| formula | case | theory | remark | result |
|---|---|---|---|---|
| freestanding (101)-oriented HfO2 thin film 8 cation layers thick, cut from the ferroelectric orthorhombic Pca2_1 phase | polar c axis, 3 O adsorbed as peroxide per 36 Å² cell on each surface | r2SCAN+rVV10 | not checked against measurements; it may have no barrier to the lower form; only metastable | vertical distance from cation layer 1 to cation layer 2, counted from the surface with positive bound charge 1.892 Å; vertical distance from cation layer 2 to cation layer 3, counted from the surface with positive bound charge 1.803 Å; vertical distance from cation layer 3 to cation layer 4, counted from the surface with positive bound charge 1.828 Å; vertical distance from cation layer 4 to cation layer 5, counted from the surface with positive bound charge 1.824 Å; vertical distance from cation layer 5 to cation layer 6, counted from the surface with positive bound charge 1.892 Å; vertical distance from cation layer 6 to cation layer 7, counted from the surface with positive bound charge 1.836 Å |
| isolated slab with 8 metal-atom layers built from bulk P42/nmc Hf0.5Zr0.5O2 in the (112) orientation | indexed using lattice parameters 3.6, 3.6 and 5.2 Å, Hf planes alternating with Zr planes, 1 exchange(s) of type O → 2 F per 37 Å² on each of the two surfaces | r2SCAN+rVV10 | not checked against measurements; the film left that phase as it relaxed, and what it became depends on the search | interlayer spacing between cation layers 1 and 2 (numbered from the surface, averaged over both faces) 1.486 Å; interlayer spacing between cation layers 2 and 3 (numbered from the surface, averaged over both faces) 2.116 Å; interlayer spacing between cation layers 3 and 4 (numbered from the surface, averaged over both faces) 1.566 Å; interlayer spacing between cation layers 4 and 5 (numbered from the surface, averaged over both faces) 2.071 Å |
| freestanding (001)-oriented ZrO2 thin film 12 cation layers thick, cut from the ferroelectric orthorhombic Pca2_1 phase | bulk P ∥ c, clean slab, +/− faces set by P as cut | r2SCAN+rVV10 | not checked against measurements; the film left that phase as it relaxed, and what it became depends on the search | vertical distance from cation layer 1 to cation layer 2, counted from the surface with positive bound charge 2.276 Å; vertical distance from cation layer 2 to cation layer 3, counted from the surface with positive bound charge 2.851 Å; vertical distance from cation layer 3 to cation layer 4, counted from the surface with positive bound charge 2.319 Å; vertical distance from cation layer 4 to cation layer 5, counted from the surface with positive bound charge 2.845 Å; vertical distance from cation layer 5 to cation layer 6, counted from the surface with positive bound charge 2.326 Å; vertical distance from cation layer 6 to cation layer 7, counted from the surface with positive bound charge 2.845 Å |